[r²SCAN+rVV10] AlOCl [No. 59]: mass per unit volume = 2.95 g/cc, ΔE vs. competing phases = 5 meV atom⁻¹, cohesion energy = 5.33 eV/atom; vs experimental value: density 2.6 g/cm³ (powder, X-ray density, X-ray diffraction)
[r²SCAN+rVV10] CoPt3Sn2Se12 [No. 3]: mass per unit volume = 7.40 g/cc, ΔE vs. competing phases = 32 meV atom⁻¹, cohesion energy = 3.90 eV/atom, density of states at the Fermi energy = 0.30 per eV per atom